Simulation summary

- nickelskutterudite (NiAs3) (Im-3): DFT (PBE) near-Fermi-level density of states (DOS, window half-width ≈ 0.4 eV) 0.495 states/eV per atom